Computed values

EuBi₃O₄Cl₃ (space group I4mm)
functional: r2SCAN+rVV10
DOS at E_F: 0.40 per eV per atom

Co₂Ni₉Zn (space group P4/mmm)
functional: DFT-r2SCAN
DOS at E_F: 0.75 per eV per atom

ordered In₀.₅Ga₁.₅Sn (space group Cmcm)
functional: DFT-r2SCAN
DOS at E_F: 0.42 per eV per atom

Ca₂AgAu₃Ge₄ (space group P4̄m2)
functional: DFT-r2SCAN
DOS at E_F: 0.33 per eV per atom

MnNiSi (space group P-62m)
functional: DFT-r2SCAN
DOS at E_F: 0.24 per eV per atom

FeCo2 (space group P2/m)
functional: DFT-r2SCAN
DOS at E_F: 0.71 per eV per atom

Nb₃NiAl₃Si₂ (space group P6̄2m)
functional: DFT-r2SCAN
DOS at E_F: 0.19 per eV per atom

Ca3Pd6PtB2 (space group R-3m)
functional: DFT-r2SCAN
DOS at E_F: 0.18 per eV per atom